Simulation summary

Rb3NpF6 (P21/c); r²SCAN; effective mass of electrons 0.53 m_0
Rb2YPuO4 (P2/m); r²SCAN; effective mass of electrons 0.87 m_0